Calculated properties

## galena (lead sulfide) (space group Fm-3m)
vdW-DF2 results
energy of formation: -0.91 eV per atom
lab value: formation enthalpy -100.4 kJ/mol (298 K)

## ordered Ga1.5Al0.5BN3 (space group Amm2)
PET-OMAD-S (machine-learned potential) results
remark: doubtful: it includes the strain energy of another functional's geometry
energy of formation: -0.46 eV per atom